First-principles data

Within r2SCAN meta-GGA, an O atom (bonded to 1 In and 2 Ga; 3.38 Å from the defect) at interstitial H (charge -1; as a hydroxyl; nearest metals Ga at 2.3 Å, Ga at 2.8 Å, In at 3.3 Å, In at 3.3 Å and In at 3.6 Å) in amorphous InGaZnO4 generated with a cooling rate of 270 K/ps (remark: not checked against measurements; a learned potential made the glass; metals trap two of the electrons, and in HSE06 such forms are almost never as stable as charge +1; without the cell's charged background, about 0.2 eV higher per unit of positive charge; with the core hole its sign may differ) is found to have an O 1s binding energy shift without final-state effects, relative to the O average in the defect-free film of 0.30 eV and a defect-induced initial-state shift in the O 1s binding energy of the same atom of -0.34 eV.